Calculated properties

clean Ru(0001) surface, reaction Ru(EtCp)(dmpd) → C14H19Ru* + H* (by C-H scission; Ru(EtCp)(dmpd) = (2,4-dimethylpentadienyl)(ethylcyclopentadienyl)ruthenium) at a full inhibitor layer of acetic acid (bound by AcOH → C2H3O2* + ½ H2; 7.6 per nm²), less one molecule per cell,, 1.57 nm² periodic slab model by r²SCAN+rVV10 -> C–H distance of the forming or breaking bond in the activated complex 1.95 Å, H–Ru distance of the forming or breaking bond in the activated complex 1.85 Å, C–Ru distance of the forming or breaking bond in the activated complex 3.30 Å
clean W(110) surface, reaction Hf(NEtMe)4 → C12H31HfN4* + H* (by C-H scission; Hf(NEtMe)4 = tetrakis(ethylmethylamido)hafnium) at a full inhibitor layer of butylphosphonic acid (bound by BuPO3H2 → PC4H10O3* + ½ H2; 5.4 per nm²), less one molecule per cell,, 1.48 nm² periodic slab model by r²SCAN+rVV10 (remark: an unconfirmed saddle; the reference layer relaxed to a lower form) -> C–H distance of the forming or breaking bond in the activated complex 1.74 Å, H–W distance of the forming or breaking bond in the activated complex 2.21 Å, C–W distance of the forming or breaking bond in the activated complex 2.61 Å